First-principles data

Within harmonic transition-state theory on RPBE//rev-vdW-DF2, the cleavage of adsorbed CH3 to adsorbed CH2 plus adsorbed H on Ni/Si-terminated NiSi(111) precovered to 5.2 CH3 per nm² (supercell area of 1.16 nm²) is found to have a log₁₀ of the forward rate constant kf (s⁻¹) at 200 °C of 4.7, a log₁₀ of the forward rate constant kf (s⁻¹) at 300 °C of 6.1 and a log₁₀ of the forward rate constant kf (s⁻¹) at 400 °C of 7.1.
the gas-phase protonolysis of the In–Cp bond in CpIn by HCl, giving InCl + CpH was studied in ωB97X-D3(BJ), where its activation entropy ΔS‡ at 298 K and 1 bar for the singlet pathway from isolated reactants equals -125.9 J/(mol K) and its vibrational zero-point component of Δ‡H on the singlet PES referenced to the separated reactants equals -2.5 kJ/mol.
Within DD-PBE0 on HSE06 geometries, a pair made of a Hf dopant on a Si site and a Hf dopant on a Si site in beta-silicon nitride (P63/m, hexagonal) (charge state -1, total spin 1/2, approximate point group C1) is found to have a total spin-up minus spin-down population of the Hf atoms of 0.57 electrons, a total spin-up minus spin-down population of the N atoms of 0.29 electrons and a total spin-up minus spin-down population of the Si atoms of 0.14 electrons.
GB diffusion of Ta in the Σ5 (210)[001] symmetric tilt GB of fcc Cu was studied in PBEsol (remark: the same calculation in r2SCAN missed its lab check; may depend on the cell's width), where its energy barrier for migration along [001] of the pair formed by Ta on a Cu site and a Cu vacancy equals 1.19 eV and its energy barrier for migration along [1-20] of the pair formed by Ta on a Cu site and a Cu vacancy equals 1.91 eV.